crystal	space group	case	theory	remark	result
magnesium oxide (MgO)	-	pair made of substitutional Sc on the Mg site and substitutional N on the O site	r2SCAN meta-GGA	-	binding energy (positive if they attract) (N_O(+1) + Sc_Mg(+1) → N_O–Sc_Mg(+2)) -0.54 eV; binding energy (positive if they attract) (N_O(0) + Sc_Mg(+1) → N_O–Sc_Mg(+1)) 0.09 eV; binding energy (positive if they attract) (N_O(-1) + Sc_Mg(+1) → N_O–Sc_Mg(0)) 1.05 eV
La₃Au₃Bi₄ intermetallic	I-43d	substitutional C on the Bi site, in the growth limit that most favours this defect	r²SCAN+rVV10 with HSE06 band edges	-	formation energy with Fermi level at valence band top (charge +1) 3.90 eV; formation energy with Fermi level at valence band top (charge 0) 4.07 eV; formation energy with Fermi level at valence band top (charge -1) 4.27 eV
CaBi₂ intermetallic	Cmcm	(021) face, terminated by Bi over Bi and Ca	r²SCAN+rVV10	-	work function 4.2 eV
dicalcium hexaborate (Ca₂B₆O₁₁)	P2₁/c	substitutional vanadium on the Ca site, at (0.42, 0.16, 0.64) on a 4e lattice site	r²SCAN with HSE06 band edges	-	transition level above valence band (+3/+2) 0.23 eV; transition level below conduction band (+3/+2) 7.29 eV; transition level above valence band (+2/+1) 0.58 eV; transition level below conduction band (+2/+1) 6.95 eV; transition level above valence band (+1/0) 2.63 eV; transition level below conduction band (+1/0) 4.89 eV
hexagonal lanthanum oxide	-	migration of the S interstitial, doubly positive	HSE06 hybrid DFT	-	migration barrier (within the (0 0 1) plane) 1.19 eV
Cu₂MgGeTe₄	I-42m	substitutional N on the Te site, in the growth limit that most favours this defect	r²SCAN+rVV10 with HSE06 band edges	-	formation energy with Fermi level in mid gap 2.42 eV
α-quartz GeO2	P3121	F on O's site next to Y on Ge's site	r2SCAN meta-GGA	Y_Ge can rearrange into a lower defect	binding energy (positive if they attract) (F_O(+1) + Y_Ge(0) → F_O–Y_Ge(+1)) 1.39 eV; binding energy (positive if they attract) (F_O(+1) + Y_Ge(-1) → F_O–Y_Ge(0)) 1.92 eV; binding energy (positive if they attract) (F_O(-1) + Y_Ge(-1) → F_O–Y_Ge(-2)) 0.21 eV
germanium (Ge)	-	pair made of a H interstitial and a substitutional As impurity	HSE06 hybrid DFT	shallow levels aren't counted	only stable charge 0 e